DFT results

crystal & case & functional & remark & log10 of the ZPE-corrected forward rate constant in s⁻¹ at 125 °C & log10 of the ZPE-corrected forward rate constant in s⁻¹ at 400 °C & log10 kr (s⁻¹, ZPE-corrected, T = 125 °C) & log10 kr (s⁻¹, ZPE-corrected, T = 400 °C) \\
\hline
O vacancy near the amorphous SiO₂/β-Ga₂O₃(-201) interface & 0.4 Å into the amorphous SiO2 from interface 1, total charge 0, reaction: the O vacancy + H2 → 2 H on its cations & r²SCAN + transition-state theory with a kT/h prefactor & one path at one site in one model; not checked against measurements & 7.1 & 9.7 & -24.0 & -8.7 \\
non-defective Si–O bond near the interface of HfO₂/SiO₂ on strained Si₀.₇₅Ge₀.₂₅(001) (lattice-matched to Si) & 0.5 Å into the amorphous SiO2 from interface 1, the upper (001) face of Si0.75Ge0.25 against SiO2, total charge 0, reaction: Si-O + HCl → Si-Cl + H-O & r²SCAN+rVV10 + transition-state theory with a kT/h prefactor & one path at one site in one model; not checked against measurements & 3.3 & 7.5 & 5.1 & 8.5 \\